a-InGaZnO4, O atom (bonded to 1 In and 3 Zn; 2.66 Å from the defect) at an O vacancy holding one H (charge +1; as H on metal; the missing O was bonded to 1 In and 3 Zn; nearest metals Zn at 1.9 Å, Zn at 2.0 Å, In at 2.0 Å, Zn at 2.8 Å and Zn at 3.3 Å) | r²SCAN (remark: not checked against measurements; a learned potential made the glass; includes a lasting rearrangement of the glass; without the cell's charged background, about 0.2 eV higher per unit of positive charge; with the core hole its sign may differ) | initial-state O 1s binding-energy shift (relative to its element's mean in the defect-free film) -0.07 eV | initial-state O 1s binding-energy shift (relative to the same atom without the defect) 0.17 eV
amorphous phase of In-Ga-Zn-O with 1:1:2 cation stoichiometry, O atom (bonded to 1 In, 1 Ga and 2 Zn; to 1 In, 1 Ga and 1 Zn without the defect; 2.76 Å from the defect) at interstitial H (charge -1; as H on metal; nearest metals Zn at 1.7 Å, In at 2.0 Å, Zn at 2.5 Å, Ga at 3.1 Å and Zn at 3.1 Å) | r²SCAN (remark: not checked against measurements; a learned potential made the glass; usually not the lowest form at this charge; without the cell's charged background, about 0.2 eV higher per unit of positive charge; with the core hole its sign may differ) | initial-state O 1s binding-energy shift (relative to its element's mean in the defect-free film) 0.01 eV | initial-state O 1s binding-energy shift (relative to the same atom without the defect) -0.12 eV
amorphous phase of In-Ga-Zn-O with 1:1:4 cation stoichiometry, O atom (bonded to 4 Zn; 3.55 Å from the defect) at an O vacancy holding two H (charge +2; as one H on metal and a hydroxyl; the missing O was bonded to 4 Zn; nearest metals Zn at 2.0 Å, Zn at 2.3 Å, Zn at 2.3 Å, Zn at 2.3 Å and Zn at 3.5 Å) | r²SCAN (remark: not checked against measurements; a learned potential made the glass; without the cell's charged background, about 0.2 eV higher per unit of positive charge; with the core hole its sign may differ) | initial-state O 1s binding-energy shift (relative to its element's mean in the defect-free film) 0.20 eV | initial-state O 1s binding-energy shift (relative to the same atom without the defect) 0.16 eV
non-crystalline In-Zn oxide of metal composition In:Zn = 2:1, O atom (bonded to 4 In; 3.12 Å from the defect) at interstitial H (charge -1; as a hydroxyl; nearest metals In at 2.5 Å, Zn at 2.6 Å, In at 2.7 Å, In at 2.9 Å and In at 2.9 Å) | r²SCAN (remark: not checked against measurements; a learned potential made the glass; it may ionize in a larger cell; metals trap two of the electrons, and in HSE06 such forms are almost never as stable as charge +1; includes a lasting rearrangement of the glass; without the cell's charged background, about 0.2 eV higher per unit of positive charge; with the core hole its sign may differ) | initial-state O 1s binding-energy shift (relative to its element's mean in the defect-free film) -0.15 eV | initial-state O 1s binding-energy shift (relative to the same atom without the defect) -0.64 eV
non-crystalline In-Zn oxide of metal composition In:Zn = 5:1, O atom (bonded to 3 In; 2.86 Å from the defect) at an O vacancy holding two H (charge 0; as two H on metals; the missing O was bonded to 3 In; nearest metals In at 2.0 Å, In at 2.1 Å, In at 2.3 Å, In at 2.8 Å and In at 3.3 Å) | r²SCAN (remark: not checked against measurements; a learned potential made the glass; with the core hole its sign may differ) | initial-state O 1s binding-energy shift (relative to its element's mean in the defect-free film) 0.03 eV | initial-state O 1s binding-energy shift (relative to the same atom without the defect) 0.09 eV
amorphous phase of In-Ga-Zn-O with 1:3:6 cation stoichiometry, O atom (of a hydroxyl; neighbours Ga at 2.01 Å (which has 4 O), Zn at 2.07 Å (4 O), In at 2.27 Å (5 O); H at 1.013 Å; 1.01 Å from the defect) at interstitial H (charge +1; as a hydroxyl; nearest metals Ga at 2.4 Å, In at 2.6 Å, In at 2.6 Å, Zn at 2.7 Å and Zn at 2.9 Å) | r²SCAN (remark: not checked against measurements; a learned potential made the glass; without the cell's charged background, about 0.2 eV higher per unit of positive charge; with the core hole its sign may differ) | initial-state O 1s binding-energy shift (relative to its element's mean in the defect-free film) 1.06 eV | initial-state O 1s binding-energy shift (relative to the same atom without the defect) 1.57 eV
amorphous In-Ga-Zn oxide (In:Ga:Zn = 2:3:1), O atom (bonded to 2 Ga and 2 Zn; 2.65 Å from the defect) at an O vacancy holding two H (charge +2; as one H on metal and a hydroxyl; the missing O was bonded to 1 In and 2 Ga; nearest metals Ga at 2.0 Å, In at 2.0 Å, Ga at 2.5 Å, Zn at 3.5 Å and Ga at 3.5 Å) | r²SCAN (remark: not checked against measurements; a learned potential made the glass; without the cell's charged background, about 0.2 eV higher per unit of positive charge; with the core hole its sign may differ) | initial-state O 1s binding-energy shift (relative to its element's mean in the defect-free film) 0.14 eV | initial-state O 1s binding-energy shift (relative to the same atom without the defect) 0.05 eV
amorphous phase of In-Ga-Zn-O with 4:2:3 cation stoichiometry, O atom (bonded to 2 In and 1 Zn; 2.93 Å from the defect) at an O vacancy holding one H (charge -1; as H on metal; the missing O was bonded to 1 In, 1 Ga and 2 Zn; nearest metals Ga at 1.7 Å, Zn at 2.1 Å, In at 2.5 Å, Zn at 2.9 Å and Zn at 3.5 Å) | r²SCAN (remark: not checked against measurements; a learned potential made the glass; it may ionize in a larger cell; metals trap two of the electrons, and in HSE06 such forms are almost never as stable as charge +1; without the cell's charged background, about 0.2 eV higher per unit of positive charge; with the core hole its sign may differ) | initial-state O 1s binding-energy shift (relative to its element's mean in the defect-free film) 0.13 eV | initial-state O 1s binding-energy shift (relative to the same atom without the defect) 0.45 eV
amorphous In-Zn oxide (In:Zn = 1:5), O atom (bonded to 1 In and 3 Zn; 3.10 Å from the defect) at an O vacancy holding two H (charge +2; as one H on metal and a hydroxyl; the missing O was bonded to 3 In; nearest metals In at 2.1 Å, In at 2.2 Å, In at 2.9 Å, Zn at 3.5 Å and In at 3.6 Å) | r²SCAN (remark: not checked against measurements; a learned potential made the glass; without the cell's charged background, about 0.2 eV higher per unit of positive charge; with the core hole its sign may differ) | initial-state O 1s binding-energy shift (relative to its element's mean in the defect-free film) 0.30 eV | initial-state O 1s binding-energy shift (relative to the same atom without the defect) 0.01 eV
non-crystalline Ga-Zn oxide of metal composition Ga:Zn = 1:2, O atom (bonded to 1 Ga and 3 Zn; 3.80 Å from the defect) at an O vacancy holding two H (charge 0; as two H on metals; the missing O was bonded to 2 Ga and 1 Zn; nearest metals Ga at 1.8 Å, Zn at 2.0 Å, Zn at 2.5 Å, Zn at 2.6 Å and Zn at 3.5 Å) | r²SCAN (remark: not checked against measurements; a learned potential made the glass; includes a lasting rearrangement of the glass; with the core hole its sign may differ) | initial-state O 1s binding-energy shift (relative to its element's mean in the defect-free film) 0.11 eV | initial-state O 1s binding-energy shift (relative to the same atom without the defect) -0.13 eV
amorphous In-Ga-Zn oxide (In:Ga:Zn = 3:1:2), O atom (bonded to 1 In, 2 Ga and 1 Zn; 3.11 Å from the defect) at an O vacancy holding one H (charge -1; as H on metal; the missing O was bonded to 2 In and 1 Ga; nearest metals In at 2.0 Å, In at 2.3 Å, Ga at 2.4 Å, Ga at 3.0 Å and Zn at 3.5 Å) | r²SCAN (remark: not checked against measurements; a learned potential made the glass; metals trap two of the electrons, and in HSE06 such forms are almost never as stable as charge +1; without the cell's charged background, about 0.2 eV higher per unit of positive charge; with the core hole its sign may differ) | initial-state O 1s binding-energy shift (relative to its element's mean in the defect-free film) -0.08 eV | initial-state O 1s binding-energy shift (relative to the same atom without the defect) 0.18 eV
amorphous phase of In-Ga-Zn-O with 10:1:1 cation stoichiometry, O atom (bonded to 3 In and 1 Zn; 3.87 Å from the defect) at interstitial H (charge -1; as H on metal; nearest metals In at 1.8 Å, In at 2.1 Å, Ga at 2.9 Å, In at 3.6 Å and In at 3.7 Å) | r²SCAN (remark: not checked against measurements; a learned potential made the glass; usually not the lowest form at this charge; without the cell's charged background, about 0.2 eV higher per unit of positive charge; with the core hole its sign may differ) | initial-state O 1s binding-energy shift (relative to its element's mean in the defect-free film) 0.10 eV | initial-state O 1s binding-energy shift (relative to the same atom without the defect) 0.16 eV
non-crystalline In-Zn oxide of metal composition In:Zn = 1:1, O atom (bonded to 1 In and 3 Zn; 2.85 Å from the defect) at interstitial H (charge -1; as H on metal; nearest metals Zn at 1.6 Å, In at 1.9 Å, Zn at 2.4 Å, Zn at 2.7 Å and In at 2.8 Å) | r²SCAN (remark: not checked against measurements; a learned potential made the glass; usually not the lowest form at this charge; without the cell's charged background, about 0.2 eV higher per unit of positive charge; with the core hole its sign may differ) | initial-state O 1s binding-energy shift (relative to its element's mean in the defect-free film) 0.28 eV | initial-state O 1s binding-energy shift (relative to the same atom without the defect) 0.06 eV
amorphous phase of In-Ga-Zn-O with 1:3:2 cation stoichiometry, O atom (bonded to 1 In and 2 Ga; 3.10 Å from the defect) at an O vacancy holding one H (charge +1; as H on metal; the missing O was bonded to 1 In and 2 Ga; nearest metals Ga at 1.9 Å, Ga at 1.9 Å, In at 2.7 Å, Zn at 3.4 Å and In at 3.5 Å) | r²SCAN (remark: not checked against measurements; a learned potential made the glass; without the cell's charged background, about 0.2 eV higher per unit of positive charge; with the core hole its sign may differ) | initial-state O 1s binding-energy shift (relative to its element's mean in the defect-free film) 0.46 eV | initial-state O 1s binding-energy shift (relative to the same atom without the defect) 0.22 eV
amorphous phase of In-Ga-Zn-O with 1:4:1 cation stoichiometry, O atom (bonded to 3 Ga; 2.84 Å from the defect) at an O vacancy (charge 0; the missing O was bonded to 1 In and 2 Ga; nearest metals Ga at 1.6 Å, Ga at 1.7 Å, In at 2.0 Å, Ga at 3.0 Å and Ga at 3.3 Å) | r²SCAN (remark: not checked against measurements; a learned potential made the glass; with the core hole its sign may differ) | initial-state O 1s binding-energy shift (relative to its element's mean in the defect-free film) 0.34 eV | initial-state O 1s binding-energy shift (relative to the same atom without the defect) -0.12 eV
amorphous phase of In-Ga-Zn-O with 5:1:3 cation stoichiometry, O atom (bonded to 3 In and 1 Ga; 3.13 Å from the defect) at an O vacancy (charge 0; the missing O was bonded to 3 In and 1 Zn; nearest metals In at 1.7 Å, In at 1.8 Å, In at 2.7 Å, Zn at 2.7 Å and In at 3.6 Å) | r²SCAN (remark: not checked against measurements; a learned potential made the glass; with the core hole its sign may differ) | initial-state O 1s binding-energy shift (relative to its element's mean in the defect-free film) -0.14 eV | initial-state O 1s binding-energy shift (relative to the same atom without the defect) 0.09 eV